[HSE] α-aluminum(III) oxide, N-for-O substitution, charge 0, spin 1/2, about C2 symmetry, nucleus: Al with 6 O at 1.85 to 2.02 Å, 4.69 Å from the atom with the most spin, mean of 2 alike (remark: the isotropic part lacks core polarization): ²⁷Al principal hyperfine constant A_ii (smallest in magnitude) = 2.11 MHz, intermediate-magnitude principal component of A(²⁷Al) = 2.14 MHz, largest-magnitude principal component of A(²⁷Al) = 4.33 MHz
[vdW-DF-cx] fcc Ir(111) / one sheet of graphene / fcc Ir(111) junction, listed from the bottom up, matched at 13:16:13 surface cells, strained by up to 0.2%, each crystal's close-packed rows turned from the last one's by 14° then 14°, the two leads aligned, taking the sheet's zigzag rows (remark: the same calculation in r2SCAN missed its lab check; an idealized interface; a layer is distorted or partly rebuilt; a lower structure may exist): work of adhesion (between the graphene and the upper Ir) = 1.35 J/m²
[r2SCAN+rVV10] polar orthorhombic (Pca21) HfO₂ with Ti on 6.25% of the cation sites, single-domain (001) epitaxial film at -2% in-plane biaxial strain, single Hf₃₀Ti₂O₆₄ SQS, 1 ∥ long axis, 3 ∥ polarization defined relative to the fluorite phase (remark: not checked against measurements): piezoelectric coefficient e33 = -0.76 C m⁻², piezoelectric coefficient e31 = -1.10 C m⁻², piezoelectric coefficient e32 = -1.62 C m⁻², piezoelectric coefficient e15 = -0.10 C m⁻², piezoelectric coefficient e24 = 0.83 C m⁻²
[rev-vdW-DF2] CNH₂/NiSi₂(111) (Si-terminated): nearest surface Si distance from adsorbate C = 1.95 Å, nearest surface Ni distance from adsorbate C = 2.33 Å, d(C–N) in the adsorbate = 1.36 Å, d(N–H) in the adsorbate = 1.02 Å
[HSE06 on r2SCAN geometries] melt-quenched amorphous InGaZnO₄ (quench rate 270 K/ps), O atom (bonded to 2 In and 1 Ga at 1.78 to 2.09 Å), melt-quench model no. 7, without defects (remark: such values missed their lab check; a learned potential made the glass): NQCC C_Q for ¹⁷O = 5.94 MHz
[RPBE on r2SCAN+rVV10 geometries] tetragonal (P4mm) BaTiO₃(001) sandwiched between RuO₂-terminated SrRuO₃(001) electrodes under short-circuit conditions, 17 cation planes thick, ending in BaO, cubic perovskite SrRuO3 strained to fit the film, abrupt single-domain model, with Pb in place of all the outermost cations at its top interface, polarized away from the top interface (remark: not checked against measurements; a band edge is near the Fermi level in r2SCAN+rVV10, so carriers may spill into the film): normal component of the electric field within the film (negative if directed against the polarisation) = -2.0 MV/cm
[HSE06 on r2SCAN geometries] amorphous phase of In-Ga-Zn-O with 2:3:1 cation stoichiometry, Zn atom (bonded to 4 O; 2.89 Å from the defect) at an O vacancy (charge +2; the missing O was bonded to 1 In, 1 Ga and 1 Zn; nearest metals In at 2.8 Å, Zn at 2.9 Å, Ga at 3.1 Å, In at 3.3 Å and Ga at 3.5 Å) (remark: such values missed their lab check; a learned potential made the glass; includes a lasting rearrangement of the glass): C_Q (e²qQ/h) of ⁶⁷Zn = 32.9 MHz
[r²SCAN] amorphous Ga-Zn oxide (Ga:Zn = 1:2), O atom (neighbours Ga at 1.81 Å (which has 3 O), Zn at 1.99 Å (5 O), Zn at 2.03 Å (3 O), Zn at 2.11 Å (4 O); 2.68 Å from the defect) at an O vacancy holding one H (charge 0; as H on metal; the missing O was bonded to 2 Ga and 1 Zn; nearest metals Zn at 1.6 Å, Ga at 1.8 Å, Zn at 3.0 Å, Ga at 3.0 Å and Zn at 3.4 Å) (remark: not checked against measurements; a learned potential made the glass; this form is never the stable one in HSE06): ¹⁷O isotropic hfcc = -33.8 MHz, ¹⁷O hyperfine principal value (smallest in magnitude) = -18.7 MHz, intermediate-magnitude principal component of the oxygen-17 hyperfine interaction = -18.8 MHz, largest-magnitude principal component of the oxygen-17 hyperfine interaction = -64.0 MHz
[harmonic transition-state theory on r2SCAN+rVV10//rev-vdW-DF2] the reaction Al(N(CH3)2)2(Cp)* → Al(N(CH3)2)2* + (Cp)* on Al-terminated θ-CuAl2(001) (remark: the same calculation in rev-vdW-DF2 missed its lab check on barriers): log10 of the rate constant of the forward reaction in s⁻¹ at 200 °C = 4.0, log10 of the rate constant of the forward reaction in s⁻¹ at 300 °C = 5.5, log10 of the rate constant of the forward reaction in s⁻¹ at 400 °C = 6.5, log10 of the reverse reaction rate per site in s⁻¹ at unit coverages and 300 °C = 5.0, common logarithm of the reaction probability per molecule striking the surface from the gas at 300 °C = 0.0
[PBE0-D3(BJ)] the gas-phase reaction Ru(C6H6)(C4H6) → Ru(C4H6) + C6H6, C4H6: butadiene (remark: not checked against measurements): bond-breaking enthalpy at 298 K = 295.8 kJ/mol, ΔS of reaction at T = 298 K and p = 1 bar = 175 J/(mol K)
[r2SCAN+rVV10//rev-vdW-DF2] reaction RuF* + H* → Ru* + HF* on Ru(0001) (remark: the same calculation in rev-vdW-DF2 missed its lab check; the saddle is only one stage's, and another may be higher; DFT didn't follow the whole path): E_TS − E_IS, with the reactants adsorbed separately as the initial state = 1.70 eV
[optB88-vdW//rev-vdW-DF2] surface reaction NH_ad → H_ad + N_ad on the Ni termination of δ-Ni₂Si(100) (unit cell with b < a < c) (remark: the same calculation in rev-vdW-DF2 missed its lab check): E_TS − E_IS, with the adsorbed reactant as initial state = 1.53 eV
[r²SCAN] wurtzite-type GaN with dysprosium substituted on 33.3% of the cation sites, zero external stress, single Ga₃₂Dy₁₆N₄₈ SQS cell, concerted ferroelectric switching via layered hexagonal geometry (remark: the same calculation in r2SCAN+rVV10 missed its lab check; real films switch at far lower fields): intrinsic E_c from the steepest slope of the path (forward) = 23.5 MV/cm, theoretical intrinsic coercivity from the steepest slope of the polarization-reversal path, backward = 24.4 MV/cm
[LC-ωPBE-D3(BJ)/SMD//B3LYP-D4] Si–C bond cleavage in the SiC or SiCO cluster model SiF₃-CH₂SiH₃ by F⁻ in aqueous solution, 3 additional explicit water molecules, 1 M etchant, associative pathway, not the lowest path found (remark: this method missed its lab check; rough, as a constrained structure stands in for a saddle): Δ‡G at 25 °C (greatest increase from the reactants or any preceding local minimum) = 125.5 kJ/mol
[transition-state theory on optB88-vdW//r2SCAN+rVV10 (no better than guessing on published processes)] bare Ru(0001) versus amorphous HfO2 with 6.7 OH per nm², initial uptake of bis(ethylcyclopentadienyl)ruthenium after the inhibitor 3-hexyne (100 Pa; a full layer wherever it stays), precursor at 10 Pa (remark: r2SCAN+rVV10 missed its lab check on sticking probabilities; first steps on ideal surfaces, not a film's selectivity; one patch of a glass that a learned potential made; this approach missed its lab check on selectivity; uptake on Ru(0001) is rough): base-10 logarithm of the uptake rate on Ru(0001) relative to HfO₂ at 350 °C = -3.9
[transition-state theory on r2SCAN+rVV10] bare W(110), reaction C11H19O2* + H2O → Hthd + OH* at a full inhibitor layer of 2,2,6,6-tetramethyl-3,5-heptanedione (enol) (bound by Hthd → C11H19O2* + ½ H2; 1.3 per nm²), 1.48 nm² cell, gas at 10 Pa (remark: this method missed its lab check on layers' densities and losses; a higher saddle may lie on the way): activation energy for reaction out of the adsorbed state from the Arrhenius equation at 250 °C = 0.53 eV, lg(A/s⁻¹) for the forward reaction of the adsorbed reactant, T = 250 °C = 11.4, lg(k/s⁻¹) for the reaction starting from the adsorbed state, 250 °C = 6.3, log10 of the back-reaction rate constant in s⁻¹ at 250 °C = 12.6, decadic logarithm of the reaction probability per incident molecule at 250 °C = -23.3
[ωB97M-V/SMD//B3LYP-D4] aqueous-phase H₂O₂ oxidation of the Si(SiH₃)₂F-SiH₃ cluster model of Si at its Si-Si bond, extra explicit H2O: 3, etchant: 1 mol/L, reaction type: multistep oxidation (remark: this method missed its lab check; the change with temperature is unreliable): Δ‡G at 80 °C (greatest increase from the reactants or any preceding local minimum) = 84.4 kJ/mol, common logarithm of the transition-state theory (TST) rate per bond per second in 1 molar etchant at 80 °C = 0.4
[transition-state theory on optB88-vdW//r2SCAN+rVV10 (no better than guessing on published processes)] Cu(111) (clean) vs. a-InGaZnO₄ (6.9 OH nm⁻²), initial uptake of HfCl4 after the inhibitor (dimethylamino)trimethylsilane (100 Pa; a layer with a one-molecule gap in each cell wherever it stays), p_precursor = 10 Pa (remark: r2SCAN+rVV10 missed its lab check on sticking probabilities; first steps on ideal surfaces, not a film's selectivity; one patch of a glass that a learned potential made; the limits are for a further step that takes 1 s or no time; the slab has a lower form; this approach missed its lab check on selectivity; uptake on InGaZnO4 is rough): lower limit of log10 of the uptake-rate ratio Cu(111)/InGaZnO₄ at 150 °C = -7.3, lower limit of log10 of the uptake-rate ratio Cu(111)/InGaZnO₄ at 250 °C = -7.9, lower limit of log10 of the uptake-rate ratio Cu(111)/InGaZnO₄ at 350 °C = -8.8, upper limit of the log10 uptake-rate ratio Cu(111)/InGaZnO₄ at 150 °C = 0.7, upper limit of the log10 uptake-rate ratio Cu(111)/InGaZnO₄ at 250 °C = 1.7, upper limit of the log10 uptake-rate ratio Cu(111)/InGaZnO₄ at 350 °C = 3.0
[r2SCAN ΔSCF on r2SCAN+rVV10 geometries] SiO₂(101) (α-cristobalite, single SiOH: 4.9 nm⁻²), C atom (in C12H29HfN3; bonded to 3 H and C; one of 6 alike) of the adsorbed product of the step O-Hf(NEt2)3* + H → O-Hf(NEt2)2(NEtCHMe)* + H2 (earlier: Hf(NEt2)4 binds at O-H and loses NEt2 as HNEt2), coverage = 0.61/nm2 (remark: its lab check passed, but had no case like this; the product may have lower forms): C 1s core-level binding energy (CLBE, from the surface's pre-adsorption vacuum level, aligned to one measured peak) = 289.91 eV
[transition-state theory on optB88-vdW//r2SCAN+rVV10] amorphous TiO₂ with 4.1 OH/nm², dichlorobis(cyclopentadienyl)hafnium adsorbed, 1.46 nm² surface unit cell (remark: not checked against measurements; one patch of a glass that a learned potential made): activation energy of non-dissociative desorption at 250 °C (Arrhenius) = 1.36 eV, log10 of the rate coefficient for molecular desorption in s⁻¹ at 150 °C = 2.7, log10 of the rate coefficient for molecular desorption in s⁻¹ at 250 °C = 5.8, log10 of the rate coefficient for molecular desorption in s⁻¹ at 350 °C = 7.9, log10 of the rate coefficient for molecular desorption in s⁻¹ at 450 °C = 9.4
[PBE0-D3(BJ)/SMD//B3LYP-D4 with no outer waters and a literature proton hydration energy] the aqueous equilibrium [LaF3(H2O)5] ⇌ [LaF3(OH)(H2O)3]⁻ + H2O + H⁺ (remark: the same calculation in ωB97M-V/SMD missed its lab check; the method's mean absolute error on like measurements is 4.1 log units): acid dissociation constant (pKa) at 25 °C = 14.1
[r2SCAN ΔSCF on r2SCAN+rVV10 geometries] hydroxylated m-HfO₂(1̄11) with terminal and bridging OH coverages of 2.3 and 2.3 nm⁻², Cl atom (in ClHHfO; bonded to Hf) of the adsorbed product of the step (O)2HfCl2* + H2O → (O)2HfCl(OH)* + HCl (earlier: HfCl4 binds at O-H and loses Cl as HCl, then the grafted group loses Cl as HCl to another O-H), coverage = 0.76/nm2 (remark: not checked against measurements; the product may have lower forms): Cl 2p3/2 binding energy minus that of Cl bonded to Hf in gaseous HfCl₄ = -1.81 eV, initial-state contribution to the Cl 2p3/2 core-level shift relative to Cl bonded to Hf in gas-phase HfCl₄ = -1.02 eV, screening contribution to the Cl 2p3/2 binding energy shift with respect to Cl bound to Hf in gaseous HfCl₄ = -0.79 eV
[r²SCAN] gadolinium-doped ZrO₂ in the polar Pca2_1 phase, Gd on 6.25% of cation sites with compensating V_O on 1.56% of O sites, (001) film, +2% biaxial strain, one Zr₃₀Gd₂O₆₃ SQS (remark: not checked against measurements): tr(ε^S)/3 (static, relative) = 29.6, ε_zz^S (static, z along the film normal) = 33.0, direction-averaged optical permittivity = 4.94, static dielectric constant along the long a axis at fixed strain = 22.7, ε_22^S (static) = 32.9, clamped static relative permittivity along the polar axis c = 33.0
[a collision-limit estimate on PBE0-D3(BJ)] gas-phase reaction MgCp(SiMe3) → MgCp + SiMe3 (remark: not checked against measurements): upper-limit estimate of log10(k_∞ / s⁻¹) at T = 200 °C = -7.8, upper-limit estimate of log10(k_∞ / s⁻¹) at T = 300 °C = -3.4, upper-limit estimate of log10(k_∞ / s⁻¹) at T = 400 °C = -0.3
[r2SCAN+rVV10] methyl-terminated OSG (SiCOH) with Me/Si ≈ 0.67 (Si₂₇C₁₈O₄₅H₅₄ cell), reaction Si-CH3 + H2 → Si-H + CH4 of one molecule with one Si-CH3 bond, at the bond with the lowest TS energy found (remark: barely checked against measurements; the glass is a bond-switching model; probably about 0.2 eV too low, to judge by coupled cluster on molecules): E_act with respect to the molecule's most favorable state next to the bond = 2.84 eV
[DD-RSH-CAM] ordered Ge₀.₂₅Si₀.₇₅ (P4̄m2, #115), Mn-for-Ge substitution, atomically ordered alloy: nearest-neighbor Mn-Si distance (charge state +1) = 2.53 Å, Mn displacement from the ideal lattice site, charge state +1 = 0.05 Å, nearest-neighbor Mn-Si distance (charge state 0) = 2.51 Å, Mn displacement from the ideal lattice site, charge state 0 = 0.05 Å, nearest-neighbor Mn-Si distance (charge state -1) = 2.47 Å, Mn displacement from the ideal lattice site, charge state -1 = 0.03 Å
[r²SCAN] monoclinic zirconium(IV) oxide, Zr vacancy, total spin moment of 0 μB in the 0 charge state and 1 μB in the -1 charge state: ΔQ (0/-1) = 5.18 amu^½ Å, largest atomic displacement between the 0 and -1 charge states = 0.77 Å
[r2SCAN-D4/SMD//B3LYP-D4 with 12 explicit outer waters] conversion of aqueous [Zn(C₂H₇NO)(H₂O)₄]²⁺ to [Zn(C₂H₇NO)(OH)(H₂O)]⁺ and H⁺ accompanied by loss of 2 H₂O molecules, ligand, in any protonation state: ethanolamine (remark: the same calculation in ωB97M-V/SMD missed its lab check; the method's mean absolute error on like measurements is 2.6 log units): acid dissociation constant (pKa) at 25 °C = 9.1
[PBEsol ΔSCF on r2SCAN+rVV10 geometries] clean Cu(111), O atom (bonded to H and C, and to Cu of the surface) of intact adsorbed iPrOH, coverage = 1.14/nm2 (remark: not checked against measurements): core-level O 1s binding-energy shift (relative to O bonded to H and C in gaseous iPrOH, after adding the adsorbate-free surface's work function) = -0.97 eV
[harmonic transition-state theory on rev-vdW-DF2] SiBrCl₂* → SiBrCl* + Cl* on Si-terminated TiSi(210) (b < c < a) (remark: this method missed its lab check on barriers): log10 of the rate constant of the forward reaction in s⁻¹ at 200 °C = 11.4, log10 of the rate constant of the forward reaction in s⁻¹ at 300 °C = 11.6, log10 of the rate constant of the forward reaction in s⁻¹ at 400 °C = 11.8, log10 of the reverse reaction rate per site in s⁻¹ at unit coverages and 300 °C = 9.9
[ωB97X-D3(BJ)] gaseous W(CO)5(CNMe)⁺, doublet, cation of: pentacarbonyl(methyl isocyanide)tungsten: zero-point vibrational energy = 2.411 eV
[transition-state theory on r2SCAN+rVV10] clean Mo(110), reaction MoO2Cl2 → MoOCl2* + O* at a full inhibitor layer of aniline (bound by aniline → C6H6N* + ½ H2; 2.6 per nm²), cell footprint 1.54 nm², gas pressure set to 10 Pa (remark: not checked against measurements; the adsorbed precursor is ionized, so this holds only at about one per cell; the inhibitors move aside, over an unknown barrier; with estimated vibrations): activation energy for reaction out of the adsorbed state from the Arrhenius equation at 400 °C = 0.16 eV, lg(A/s⁻¹) for the forward reaction of the adsorbed reactant, T = 400 °C = 11.5, lg(k/s⁻¹) for the reaction starting from the adsorbed state, 400 °C = 10.3, log10 of the forward rate per site in s⁻¹ at 400 °C, ignoring the reverse reaction = 4.1